DFT results

[HSE06+D3(BJ)] ordered HfSe₂Br₀.₅Cl₁.₅ (P1, #1): calculated band gap = 2.2 eV
[HSE06 hybrid DFT] Lu₂Ge₂O₇ (C2/m, #12): calculated band gap = 5.7 eV
[rSCAN] delafossite AgInO₂, -1% uniaxial strain along [11-20]: calculated band gap = 0.7 eV [measured: unstrained AgInO2 (α, delafossite, R-3m): band gap 1.92 eV]
[r2SCAN meta-GGA] W₂SnSe₃S₂Te (Cm, #8): calculated band gap = 0.3 eV
[HISS] BaSrAsI (R3m, #160): calculated band gap = 2.2 eV
[DFT-LDA] SbInO₃ (Pnma, #62): calculated band gap = 1.7 eV
[HSE06 hybrid DFT] LaPt3Zn2 (P6/mmm): calculated band gap = 0.0 eV
[HISS] OsTlOCl4 (C2/m): calculated band gap = 0.0 eV
[HSE06 hybrid DFT] SrCa₂SSe₂ (Immm, #71), -1.2% biaxial strain in the (001) plane: calculated band gap = 2.9 eV
[HISS] MgHf₂In intermetallic (C2/m, #12): calculated band gap = 0.0 eV
[HSE06 hybrid DFT] Hf₃W₃Ge₂Si (P-62m, #189), on the lattice of Ti3W3Ge2Si: calculated band gap = 0.0 eV
[r2SCAN meta-GGA] HfPt₃ intermetallic (Pm-3m, #221), on the lattice of VPt3: calculated band gap = 0.0 eV